At the GW (G0W0@PBE) level, cubic TiPbO3 (started as Pm-3m) shows a calculated smallest direct gap of 2.835 eV.
According to DFT (r2SCAN), GaIn4PSb4 (Cm) (-1% biaxial strain in the (010) plane) has a volume of 31.4 Å³/atom.
At the DFT (PBE) level, SrMn2O4 (C2/c) (remark: doubtful) shows an electron effective mass of 1.69 m_e.
At the MACE-MPA-0 (machine-learned potential) level, HfZrPb2O6 (Pmm2) (remark: without LO-TO splitting) shows a highest zone-center phonon of 691 cm-1.
According to DFT (r2SCAN), Sn2Ag (P6/mmm) has a volume of 24.2 Å³/atom.
At the DFT (r2SCAN) level, Sn2BiLiO6 (P4/mmm) (remark: doubtful) shows a hole mass (harmonic mean over directions) of 1.585 m_e.
At the DFT (PBE) level, SnTiBa2O6 (Pmm2) (+1.6% uniaxial strain along [001], other dimensions held) (remark: doubtful) shows a hole mass (harmonic mean over directions) of 1.192 m_e.
At the DFT (PBE) level, Ni2AuPtSi2 (P3m1) (-1% biaxial strain in the (0001) plane) shows a density of states within about 0.2 eV of the Fermi level of 0.376 states/eV per atom.